Simulation summary

We ran DFT-PBE on a helium interstitial (He_i) in Ta2RuPtSn2 [P-4m2] and found that its binding energy of an extra helium atom to the host lattice is -1.12 eV, its excess volume of the cell with one added He atom over the pristine cell is 2.7 Å3 and its He-induced change in net cell magnetic moment (one atom added) is 0.00 μ_B.

We ran DFT (r2SCAN) on a helium interstitial (He_i) in YZrNi2 [Pmmn] and found that its binding energy of an extra helium atom to the host lattice is -1.64 eV, its excess volume of the cell with one added He atom over the pristine cell is 7.7 Å3 and its He-induced change in net cell magnetic moment (one atom added) is 0.00 μ_B.